DFT results

intermetallic LaAuZn2In [I-4m2], (100) surface plane, 4.4 Å slab by r2SCAN -> surface energy 0.95 J/m2
MgCu2O3 [Pmmn], As substituting for O (4-fold site), 1 in 24 by SOGGA11 (remark: doubtful: it includes the strain energy of another functional's geometry) -> substitution energy 4.28 eV